Task: estimate the vdW-DF3-opt1 result for the (10-10) surface of RhNi2Te6 in P-31m (11.6 Å film) (remark: doubtful: the cells may differ in a second way, such as a distortion that only some of them made, so their differences needn't come from the stated change).
Answer: density of states N(E) averaged over approximately E_F ± 0.2 eV 0.486 states/eV per atom

Task: estimate the WC result for a (010) film of HfCo6Zn5 (about 12 Å thick ({110} on the underlying cubic axes), with Hg for the outermost Zn).
Answer: density of states N(E) averaged over approximately E_F ± 0.2 eV 0.977 states/eV per atom, spin polarization P close to the Fermi level -50.59 % and highest spin magnetic moment among all atomic sites 1.190 μB

Q: What does HISS give for the (110) face of tetragonal Cd1 Zr1 in P4/nmm (film thickness 4.3 Å)?
A: The density of states N(E) averaged over approximately E_F ± 0.2 eV is 0.949 states/eV per atom.

Q: What does r2SCAN+D3(BJ)+SOC give for the (110) face of cubic Ag1 Mg2 Y1 in F4̄3m (film thickness 5.0 Å)?
A: The density of states N(E) averaged over approximately E_F ± 0.2 eV is 0.717 states/eV per atom.

Task: estimate the r2SCAN+SOC result for cubic Ge1 Nb1 in P2₁3.
Answer: density of states N(E) averaged over approximately E_F ± 0.2 eV 0.437 states/eV per atom

Task: estimate the GGA-PBEsol result for the (101̄1) face of hexagonal Ta1 Ti2 in P6/mmm (film thickness 4.5 Å) (remark: doubtful: the cells may differ in a second way, such as a distortion that only some of them made, so their differences needn't come from the stated change).
Answer: density of states N(E) averaged over approximately E_F ± 0.2 eV 1.823 states/eV per atom

Task: estimate the SCAN result for hexagonal Ag1 Sc1 Sn1 in P6̄m2.
Answer: density of states N(E) averaged over approximately E_F ± 0.2 eV 0.480 states/eV per atom and ⟨v_F⟩ 5.104 10⁵ m/s

Task: estimate the HSE result for the (112̄0) face of rhombohedral Ba1 Ge2 Pd1 in R3̄m (film thickness 8.6 Å) (remark: doubtful).
Answer: density of states N(E) averaged over approximately E_F ± 0.2 eV 0.397 states/eV per atom

Q: What does WC give for the (100) surface of La2Mn2O3Se2 in I4/mmm (8.1 Å film) (remark: not the ground state)?
A: The density of states N(E) averaged over approximately E_F ± 0.2 eV is 0.284 states/eV per atom, the spin polarization P close to the Fermi level is -45.21 % and the highest spin magnetic moment among all atomic sites is 4.258 μB.

Q: What does DFT-LDA give for a film, in (100) orientation, of Rh5 Ta4 (approx. thickness: 8 Å, orientation: {110} (parent cubic basis))?
A: The density of states N(E) averaged over approximately E_F ± 0.2 eV is 0.873 states/eV per atom.

Q: What does r²SCAN give for the (100) face of tetragonal Al2 Ca1 Rh2 in P4/nmm (film thickness 8.5 Å) (remark: doubtful)?
A: The density of states N(E) averaged over approximately E_F ± 0.2 eV is 0.429 states/eV per atom.

Q: What does r²SCAN give for the (001) face of monoclinic Ni5 Pt2 in C2/m (film thickness 17.0 Å)?
A: The density of states N(E) averaged over approximately E_F ± 0.2 eV is 1.068 states/eV per atom, the spin polarization P close to the Fermi level is -72.30 % and the highest spin magnetic moment among all atomic sites is 1.033 μB.